First-principles data

Formula; Theory; Remark; Site-to-nucleus distance of the largest interstitial site [Å]
asymmetric 21.8° grain boundary (1 -5 3)/(1 -17 5) (Σ21) in fcc Al; DFT-r2SCAN; -; 2.25
Σ33 [1-10](554) symmetrical tilt grain boundary in body-centered cubic tantalum; DFT-r2SCAN; -; 2.13
Sigma-3 (11 11 -1)/(115)[1-10] asymmetric tilt grain boundary in face-centered cubic Cu; DFT-r2SCAN; may depend on the cell's size; 1.92
the Σ3 (111)[1-10] symmetric tilt grain boundary in CsCl-type RhAl; DFT-r2SCAN; -; 2.08
Σ9 (221)[1-10] symmetric tilt grain boundary in CsCl-type NiAl; DFT-r2SCAN; a lower structure may exist; 2.11
Σ11 (113)[1-10] symmetric tilt grain boundary in rock-salt TiN; DFT-r2SCAN; -; 2.31
symmetric [1-100] tilt GB on the (22-45) plane in hcp Ru; DFT-r2SCAN; -; 2.26
(10-16)-twin boundary in WC-prototype TaN; DFT-r2SCAN; -; 2.21
the asymmetric 27.8° grain boundary (2 -8 7)/(-10 4 1) (Σ13) in L12 Al3Sc; DFT-r2SCAN; -; 2.33
the Σ5 (740)/(810)[001] asymmetric tilt grain boundary in diamond-cubic Si; DFT-r2SCAN; -; 2.55
90.0° [110] (-1 1 0)/(0 0 -1) asymmetric tilt grain boundary in CsCl-type RuAl; DFT-r2SCAN; without spin, though a magnetic state lies lower; 2.15
C11b WSi2 grain boundary (asymmetric, 59°, planes (-9 3 4)/(7 -1 -16)); DFT-r2SCAN; a lower structure may exist; 2.22